Calculated properties

| compound | space group | system | method | remark | result | observed |
|---|---|---|---|---|---|---|
| Li3Ag2Sc3In2O10 | P-3m1, No. 164 | - | r2SCAN | - | atomic volume 11.9 Å³/atom | - |
| RbZrAsSe | R3m, No. 160 | - | r2SCAN | - | atomic volume 27.7 Å³/atom | - |
| Zn2As2O7 (zinc pyroarsenate) | C2/c, No. 15 | - | HSE06 | - | theoretical direct gap E_g^dir 4.17 eV; theoretical band gap in the presence of spin-orbit coupling 4.16 eV | - |
| Rb2(SH)(SeH) | Pm, No. 6 | - | r2SCAN | - | E_ST (hole) 0.64 eV; position of the hole polaron level relative to the valence band edge 2.28 eV | - |
| UOTe | P4/nmm | - | r2SCAN | - | mass density 10.19 g/cc; E_hull (compound itself excluded from the hull) -20 meV/atom; crystal binding energy relative to isolated atoms 5.93 eV per atom; electronic DOS g(E_F) 0.23 per eV per atom | density = 10.55 g/cm³ (tetragonal) |
| K2Sr2Mg5TiSb8O30 | P3, No. 143 | - | r2SCAN | - | E_f -2.20 eV per atom | - |
| Ni26Rh2Pt49Cd | P3, No. 143 | - | r2SCAN | - | E_f -0.13 eV per atom | - |
| Cu2InGaS4 | I-42m | - | HSE06 | - | theoretical direct gap E_g^dir 1.43 eV | - |
| delafossite copper gallium oxide | - | - | r2SCAN+U+rVV10 | - | shear modulus 63 GPa; modulus of elasticity 168 GPa | - |
| Ho3BiS6 | Ia-3 | - | HSE06 | 4f levels left out | theoretical direct gap E_g^dir 2.65 eV | - |
| Sc2GaSi2 | P4/mbm, No. 127 | (210) surface | r2SCAN | - | vacuum work function 4.29 eV | - |
| Na2MoO4 (sodium molybdate) | Pnma, No. 62 | - | HSE06 | - | theoretical VBM–CBM gap 5.97 eV | Na2MoO4 (Fd-3m): optical gap = 4.57 eV (absorption edge from [F(R)hv]^2 plot, UV-Vis diffuse reflectance) |
| HgCd3Te4 | I-42m | (001) surface | r2SCAN+rVV10 | - | surface energy 0.44 J m-2 | - |
| Sc3MoN4 | P2/c, No. 13 | - | r2SCAN+rVV10 | - | E_f -1.85 eV per atom | - |
| La2ScZr4S10 | Cm | - | r2SCAN | - | mass density 4.65 g/cc; crystal binding energy relative to isolated atoms 5.85 eV per atom; electronic DOS g(E_F) 0.313 per eV per atom | - |
| ZrCo3 | Cmcm, No. 63 | - | r2SCAN | - | shear modulus 62 GPa; modulus of elasticity 165 GPa | - |